First-principles data

Calculations on olivine-type calcium thiosilicate with r²SCAN+U, at the ground state's structure yield an estimated EC − E_5d(Ce³⁺) of 1.28 eV.
Calculations on Ni2Co (P-3m1) with OFR2 yield a site magnetic moment (max.) of 1.79 μB, a saturation magnetization of 1.12 T, a magnitude of the spin polarization at the Fermi level of 71 % and an energy of the lowest non-ferromagnetic order relative to the ferromagnetic state of 23 meV per magnetic atom.
With r2SCAN, we obtain for ZrAl2 (I41/amd) a cell volume per atom of 17.9 Å³/atom.
Calculations on a He interstitial (He(i)) in Hf3Rh4Te4 (P-43m) with r2SCAN yield a Δμ_tot of the cell upon incorporation of a single He atom of 0.00 μB.
Calculations on CaBaF4 (I4_1/amd) (element: F, temperature: 800, vacancies: 0) with PET-MAD corrected by r²SCAN+U, by classical dynamics (remark: from a line fitted to a curved Arrhenius plot) yield an activation energy for F diffusion in the perfect crystal from MD with a DFT-corrected potential of 0.35 eV.
With r2SCAN, we obtain for a neutral S vacancy in Sr7Ge2S6 (Fmm2) (S-rich) a formation energy of 4.92 eV.
With r²SCAN+D4, we obtain for Bi3Pt2Br2 (R-3m) a cell volume per atom of 27.2 Å³/atom.
Calculations on ZnKAs (P4/nmm) with r2SCAN yield a ρ_calc of 4.10 g/cm3, an energy above the convex hull of competing phases of 41 meV/atom and a cohesive energy of 2.30 eV/atom.
Calculations on the (13-1) surface of Nb6O (C2/m) with PBEsol yield an E_surf of 2.50 J/m2.
With r2SCAN, we obtain for the (001) surface of K2LiTi4Si8O24 (P-1) an E_surf of 0.22 J/m2.
With r2SCAN, we obtain for NbGeSb (P4/nmm) a ρ_calc of 8.31 g/cm3 and an energy above the convex hull of competing phases of -47 meV/atom.
With r2SCAN, we obtain for WTi2 (P-3m1) a heat of formation of 0.01 eV/atom.